Al3In2P3Sb2 in #8 was studied in GGA-PBE, where its formation energy equals -0.29 eV/atom. Cl8Li5MnNa in #71 was studied in GGA-PBE, where its formation energy equals -1.70 eV/atom. Within GGA-PBE, AlGaInN3 in #8 is found to have a formation energy of -0.63 eV/atom. Within PET-OMAD-S (machine-learned potential), HfS8Zr3 in #21 is found to have a formation energy of -1.49 eV/atom. HfZrNbTe6 in Cm was studied in r2SCAN+rVV10, where its formation energy equals -0.82 eV/atom. Within GGA-PBE, SSe2Y3 in #71 (remark: doubtful: it includes the strain energy of another functional's geometry) is found to have a formation energy of -1.91 eV/atom. Within MS2, AlSc3 in #221 (remark: doubtful: it includes the strain energy of another functional's geometry) is found to have a formation energy of -0.24 eV/atom. Si2GeN4 in P1 was studied in PET-OMat-S (machine-learned potential), where its formation energy equals -0.81 eV/atom.